First-principles data

With ωB97X-D3(BJ), we obtain for the gas-phase oxidative addition WCp2 + N2H4 → W(NH2)2Cp2 an entropy change of the reaction at 298 K and 1 bar of -185.2 J/(mol K) and a change in zero-point energy on reaction of 6.2 kJ mol⁻¹.
With ωB97X-D3(BJ), we obtain for the homogeneous gas-phase protolytic reaction between RuF5 and HCOOH producing Ru(HCOO)F4 and HF an entropy change of the reaction at 298 K and 1 bar of -42.8 J/(mol K) and a change in zero-point energy on reaction of -4.4 kJ mol⁻¹.
Calculations on the gas-phase insertion Co(tmeda)Cl2 + SiF2 → Co(SiClF2)(tmeda)Cl (tmeda: tetramethylethylenediamine) with ωB97X-D3(BJ) yield an entropy change of the reaction at 298 K and 1 bar of -173.4 J/(mol K) and a change in zero-point energy on reaction of 7.4 kJ mol⁻¹.
Calculations on the gas-phase reaction LaCp2(CF3) → LaCp2 + CF3 with PBE0-D3(BJ) (remark: not checked against measurements) yield an entropy change of the reaction at 298 K and 1 bar of 178 J/(mol K).